rock-salt NaCl in Fm-3m, neutral Na vacancy, 32-atom cell
functional: DFT-PBEsol
average outward displacement of the defect's nearest neighbors: 0.085 Å
largest displacement of a host atom: 0.085 Å

Zr3CN in R3c, neutral C vacancy, 30-atom cell
functional: DFT-r2SCAN
average outward displacement of the defect's nearest neighbors: 0.054 Å
largest displacement of a host atom: 0.092 Å

Sc<sub>3</sub>NSe<sub>3</sub> in P-62m, neutral Va<sub>N</sub>, 28 atoms/cell
functional: PBE+D3(BJ)
average outward displacement of the defect's nearest neighbors: 0.216 Å
largest displacement of a host atom: 0.216 Å

Cd<sub>5</sub>ZnO<sub>6</sub> in P-3m1, neutral Zn<sub>Cd</sub> (site 2 of 3), 36 atoms/cell
functional: DFT-PBEsol
average outward displacement of the defect's nearest neighbors: -0.136 Å
largest displacement of a host atom: 0.137 Å

GaAl<sub>2</sub>As<sub>3</sub> in Imm2, neutral Va<sub>As</sub> (next to 3 Al and 1 Ga), 30 atoms/cell
functional: DFT-PBEsol
average outward displacement of the defect's nearest neighbors: -0.302 Å
largest displacement of a host atom: 0.448 Å

La2Y2Lu2O9 in P3m1, neutral Lu-on-La antisite (site 2 of 2), 45-atom cell
functional: DFT-PBE
average outward displacement of the defect's nearest neighbors: -0.124 Å
largest displacement of a host atom: 0.151 Å

marcasite-type RuSb2 in Pnnm, neutral Sb vacancy, 24-atom cell
functional: DFT-r2SCAN
average outward displacement of the defect's nearest neighbors: 0.081 Å
largest displacement of a host atom: 0.299 Å

LaBi<sub>2</sub>FeO<sub>6</sub> in R3, neutral Va<sub>Bi</sub> (site 1 of 2), 30 atoms/cell
functional: DFT-PBEsol
average outward displacement of the defect's nearest neighbors: 0.321 Å
largest displacement of a host atom: 0.521 Å

scheelite-type LuVO<sub>4</sub>, neutral Va<sub>O</sub>, 24 atoms/cell
functional: DFT-PBE
average outward displacement of the defect's nearest neighbors: 0.115 Å
largest displacement of a host atom: 0.245 Å

GaAl<sub>5</sub>P<sub>3</sub>Sb<sub>3</sub> in P1, neutral Va<sub>Al</sub> (site 3 of 5), 24 atoms/cell
functional: DFT (LDA)
average outward displacement of the defect's nearest neighbors: -0.315 Å
largest displacement of a host atom: 0.532 Å

Cs2CoNiCl6 in P-3m1, neutral Cl vacancy, 30-atom cell
functional: DFT-PBE
average outward displacement of the defect's nearest neighbors: 0.170 Å
largest displacement of a host atom: 0.212 Å

Ni2In3 in P-3m1, neutral In vacancy (11-fold site), 30-atom cell
functional: DFT-PBEsol
average outward displacement of the defect's nearest neighbors: -0.089 Å
largest displacement of a host atom: 0.323 Å

VMoN<sub>2</sub> in P6<sub>3</sub>/mmc, neutral Va<sub>Mo</sub>, 32 atoms/cell
functional: DFT (LDA)
average outward displacement of the defect's nearest neighbors: 0.040 Å
largest displacement of a host atom: 0.141 Å

HfTa3C4 in R-3m, neutral Hf-on-Ta antisite, under +3% of biaxial strain in the (111) plane, 32-atom cell
functional: DFT-PBE
average outward displacement of the defect's nearest neighbors: 0.029 Å
largest displacement of a host atom: 0.030 Å

Mg<sub>3</sub>H<sub>4</sub>O<sub>5</sub> in P-3m1, neutral Va<sub>O</sub> (site 2 of 3), 48 atoms/cell
functional: PBE+D3(BJ)
average outward displacement of the defect's nearest neighbors: -0.934 Å
largest displacement of a host atom: 0.934 Å

GeSb<sub>2</sub>Se<sub>4</sub> in R3m, neutral Va<sub>Se</sub> (site 1 of 4), 28 atoms/cell
functional: rVV10
average outward displacement of the defect's nearest neighbors: 0.200 Å
largest displacement of a host atom: 0.411 Å